Mo2SSe3 [P3m1], neutral Se vacancy (site 3 of 3), 24-atom cell, from the pure elements / PBE+D3(BJ) / E_f 3.08 eV
SnZnAg6 [Pmm2, orthorhombic], neutral Sn vacancy, 32-atom supercell, elemental reference states / PET-MAD-S 1.6 (machine-learned potential) / E_f 0.99 eV
GeC [P-6m2], neutral C-on-Ge antisite, 36-atom cell, Ge-rich / PET-OMat-S (machine-learned potential) / E_f 1.27 eV
HfTa2C3 [P-3m1], neutral Ta vacancy, 24-atom cell, from the pure elements / LDA (remark: doubtful: it includes the strain energy of another functional's geometry) / E_f 6.22 eV
δ-tungsten mononitride [P-6m2, hexagonal], neutral N vacancy, W-rich case, periodic cell with 36 atoms / MACE-MPA-0 (machine-learned potential) / E_f 0.94 eV
Li2TaNbO6 [R3], neutral Li vacancy (site 1 of 2), 40-atom cell, from the pure elements / PBEsol / E_f 5.16 eV
SnSi4CGe4 [Cm], neutral Ge vacancy (site 1 of 4), 30-atom cell, from the pure elements / PBE / E_f 0.62 eV
SnGe3 [P3m1, trigonal], neutral Sn antisite on the Ge site (site 5 of 6), Ge-rich case, periodic cell with 32 atoms / LDA / E_f -0.25 eV
HgZnTe2 [P-4m2], neutral Zn vacancy, 32-atom cell, from the pure elements / PBE (remark: doubtful) / E_f 1.81 eV
MoW3Se8 [P-6m2, hexagonal], neutral Se antisite on the W site (site 1 of 2), 36-atom supercell, elemental reference states / PBE+D3(BJ) / E_f 4.68 eV
Ta2Zr3C5 [C2/m, monoclinic], neutral Zr vacancy (site 2 of 2), 30-atom supercell, elemental reference states / r2SCAN / E_f 6.40 eV
Al5GaP6 [Pm, monoclinic], neutral interstitial Al, 24-atom supercell, elemental reference states / r2SCAN (remark: doubtful: it includes the strain energy of another functional's geometry) / E_f 4.00 eV
Zn2Na2O3 [P2_1/c, monoclinic], neutral O vacancy (3-fold site), 28-atom supercell, elemental reference states / PBEsol+D3(BJ) (remark: doubtful: it includes the strain energy of another functional's geometry) / E_f 4.11 eV
SnGe4SiN8 [C2/m, monoclinic], neutral Si antisite on the Ge site (6-fold site), 28-atom supercell, elemental reference states / r2SCAN / E_f -2.26 eV
Mg3Zn4O7 [R3m], neutral Mg vacancy (site 2 of 3), 42-atom cell, from the pure elements / PBE / E_f 8.19 eV
Al2InN3 [Cmc21], neutral In vacancy, 48-atom cell, from the pure elements / r2SCAN+D3(BJ) (remark: doubtful: it includes the strain energy of another functional's geometry) / E_f 6.36 eV